PET-OMAD-S (machine-learned potential) run on AlAu2Y (No. 225) finished: E_f = -0.7 eV/atom
r²SCAN run on MnKFrF5 (No. 47) finished: magnetization M = 0.0 Bohr magnetons per atom
TM run on Mn2Ir5Rh5 (Pmmm), +4.5% shear strain between [010] and [100] finished: calculated energy band gap = 0.0 eV
HSE run on CsCl-type TlBr (Pm-3m) finished: calculated direct gap Eg,dir = 2.694 eV, reciprocal of the direction-averaged inverse hole effective mass = 0.405 m0; vs experiment: smallest direct gap 3.02 eV, hole mass 0.7 m_e (cubic, polaron)
rVV10 run on C10H6N2Se2 (No. 2) finished: cell volume per atom = 13 Å^3/atom
PET-OMAD-S (machine-learned potential) run on IrCu5 (P4/mmm) finished: C44 = 104.0 GPa, Poisson's ratio from the Hill-averaged bulk and shear moduli = 0.332, vL (polycrystal) = 4.782 km/s, polycrystalline transverse sound velocity = 2.398 km/s, Debye temperature from elastic constants = 350.9 K
MS2 run on ZnI2, sheet finished: ionization potential = 6.3 eV
RPA@PBEsol run on NiCu (Pm-3m) (remark: doubtful: it includes the strain energy of another functional's geometry) finished: E_f = 0.1 eV/atom
PBE0 run on C26H34N4 (No. 2), at 3 GPa finished: calculated direct gap Eg,dir = 2.829 eV
GGA-PBEsol run on CrMoO6 (P4/mmm) finished: cell volume per atom = 13 Å^3/atom
GGA-PBEsol run on Ta2Al3 (Cmcm) finished: cell volume per atom = 16 Å^3/atom
rVV10 run on GeSSe (No. 46) finished: cell volume per atom = 28 Å^3/atom